Simulation summary

Compound  System  Method  Remark  Quadrupole coupling C_Q of ⁶⁷Zn [MHz]
gallium zinc oxide (amorphous, 1 Ga per 2 Zn)  Zn atom (bonded to 4 O; to 5 O without the defect; 3.29 Å from the defect) at an O vacancy (charge +2; the missing O was bonded to 1 Ga and 3 Zn; nearest metals Zn at 2.1 Å, Zn at 2.3 Å, Zn at 2.5 Å, Ga at 3.1 Å and Zn at 3.3 Å)  LAK on r2SCAN geometries  such values missed their lab check; a learned potential made the glass; includes a lasting rearrangement of the glass  34.3
amorphous mixed oxide of indium, gallium and zinc in the atomic proportions 2:1:3  Zn atom (bonded to 4 O; 2.45 Å from the defect) at interstitial H (charge -1; as a hydroxyl; nearest metals Zn at 2.4 Å, Zn at 2.5 Å, Ga at 2.5 Å, In at 2.8 Å and Ga at 3.0 Å)  HSE06 on r2SCAN geometries  such values missed their lab check; a learned potential made the glass; metals trap two of the electrons, and in HSE06 such forms are almost never as stable as charge +1; includes a lasting rearrangement of the glass  37.1